First-principles data

vdW-DF2 predicts that a (100) slab of La2Rh2Pd intermetallic [Immm] (9.1 Å film) has a work function of 3.5 eV.